Computed values

Within r²SCAN, a vacant O site near the interface of orthorhombic-phase Hf0.5Zr0.5O2(100) on amorphous SiO2 (0.6 Å into the amorphous SiO2 from interface 1, at a site bonded to 1 Hf + 1 Si) (remark: one site in one model; one charge is only metastable; includes a wider rearrangement of the stack; not converged with the cell's size; the same calculation in HSE06 missed its lab check) is found to have a CTL (+2/+1) relative to the o-Hf0.5Zr0.5O2 VBM of 4.62 eV.